First-principles data

Compound; Case; Theory; Remark; Result
hydroxylated α-Al2O3(0001), with 15.3 bridging OH per nm²; "reaction O-WF5* + H2O → O-WF4(OH)* + HF (co-reactant's ligand exchange; following O-H* + WF6 → O-WF5* + HF; the grafted W is bonded to one O of the surface), 1.37 nm² cell"; rev-vdW-DF2//r²SCAN+rVV10; "not checked against measurements; other bonds change too"; "overall reaction energy ΔE (isolated reactants → isolated products) -0.06 eV; energy of the adsorbed products relative to the separated reactants, prior to desorption -0.76 eV; energy of desorption of the volatile reaction product 0.70 eV"
dissociation of adsorbed SiClF into adsorbed SiCl and adsorbed F on the Si-terminated (021) surface of ZrSi2 (c < a < b setting); -; r²SCAN+rVV10//rev-vdW-DF2; not checked against measurements; reaction energy for separately adsorbed reactants and products -0.33 eV